Crystal, Space group, System, Method, Result
FeCoNi, P3m1, "(11-20) surface, 4.0 Å film", DFT (PBE), nearest-neighbor distance averaged over all atoms 2.358 angstrom; slab thickness between the outermost nuclei 2.143 angstrom; smallest interatomic separation 2.318 angstrom
SSeSn, P63mc, "ultrathin sheet, number of layers: 4", PBE+D3(BJ), nearest-neighbor distance averaged over all atoms 2.639 angstrom; out-of-plane distance between the outermost atoms 20.77 angstrom; mean interlayer distance 5.899 angstrom
Al5Cu3Ir, Imm2, "(010) facet, t_film = 13.0 Å", DFT (PBEsol), nearest-neighbor distance averaged over all atoms 2.492 angstrom; slab thickness between the outermost nuclei 11.21 angstrom; smallest interatomic separation 2.450 angstrom
Pt2GeSi, Pmn21, "(010) surface, 11.6 Å film", DFT (PBE), nearest-neighbor distance averaged over all atoms 2.467 angstrom; slab thickness between the outermost nuclei 10.76 angstrom; smallest interatomic separation 2.375 angstrom
CuSnO2, P4mm, "sheet, 2 layers", PBE+D3(BJ), nearest-neighbor distance averaged over all atoms 2.027 angstrom; out-of-plane distance between the outermost atoms 5.875 angstrom; mean interlayer distance 4.328 angstrom
LaIn3, Pm-3m, "(111) surface, 5.5 Å film", DFT (PBE), nearest-neighbor distance averaged over all atoms 3.096 angstrom; slab thickness between the outermost nuclei 2.826 angstrom; smallest interatomic separation 3.049 angstrom
IrRu, C2/m, "(100) facet, t_film = 17.5 Å", DFT (PBEsol), nearest-neighbor distance averaged over all atoms 2.643 angstrom; slab thickness between the outermost nuclei 15.23 angstrom; smallest interatomic separation 2.607 angstrom
O4RuTi, Cmmm, "(010) facet, t_film = 13.2 Å", DFT (PBEsol), nearest-neighbor distance averaged over all atoms 1.907 angstrom; slab thickness between the outermost nuclei 12.45 angstrom; smallest interatomic separation 1.794 angstrom